Simulation summary

Crystal  System  Functional  Remark  Estimated outward kinetic energy E<sub>k</sub> retained by NH<sub>3</sub> after ejection by a recoil of 2.762 eV [eV]  Estimated outward kinetic energy E<sub>k</sub> retained by NH<sub>3</sub> after ejection by a recoil of 2.924 eV [eV]  Estimated outward kinetic energy E<sub>k</sub> retained by NH<sub>3</sub> after ejection by a recoil of 3.74 eV [eV]
AlN(0001) with NH<sub>2</sub> on three in four of the top Al atoms and NH<sub>3</sub> on the rest  recoil ejection of NH3 from the surface, kick along the outward normal to the group NH3 as a whole, which has 1 N-Al bond to the surface and whose N lies 0.61 Å below the highest atom, 1.00 nm² cell at 0 K  r²SCAN molecular dynamics  not checked against measurements  0.16  0.23  1.08